Sc2HfCu (P4/mmm), +0.5% uniaxial strain parallel to [001] by HSE06 -> electronic DOS in a window of about ±0.2 eV centered on the Fermi energy 0.901 states/eV per atom, average electron speed at the Fermi level 3.023 10⁵ m/s, E_strain 0.223 meV per atom, uniaxial normal stress (compression negative) 0.522 GPa